Formula & Symmetry & Functional & Result \\
\hline
CuF3 & Im-3 & r2SCAN shifted to the HSE06 gap & refractive index in the long-wavelength limit 2.02; high-frequency dielectric constant ε_∞ 4.09; real refractive index (589 nm) 2.18; Abbe value 8.4; direct absorption onset at α = 1 μm⁻¹ 3.78 eV; theoretical absorption onset relative to the band gap 0.11 eV \\
ordered Hf2BiSb0.5P0.5 & P-3m1 & r²SCAN & avg. Bader vol. (Hf) 15.7 Å3; avg. Bader vol. (Bi) 33.4 Å3; avg. Bader vol. (Sb) 31.3 Å3; avg. Bader vol. (P) 24.2 Å3 \\
MnFe2Sb2(PO4)6 & R-3 & HSE & maximum absolute local magnetic moment on Mn (atomic-sphere integration) 4.44 Bohr magnetons; maximum absolute local magnetic moment on Fe (atomic-sphere integration) 4.08 Bohr magnetons \\
YNiP2 & I-4m2 & r²SCAN & V_zz(Y) -0.22 ×10²¹ V/m²; yttrium electric field gradient (EFG) asymmetry parameter 0.00; V_zz(Ni) 0.71 ×10²¹ V/m²; nickel electric field gradient (EFG) asymmetry parameter 0.00; modulus of the nickel nuclear quadrupole coupling e²Qq/h 2.78 MHz; highest-frequency Ni NQR line 1.39 MHz \\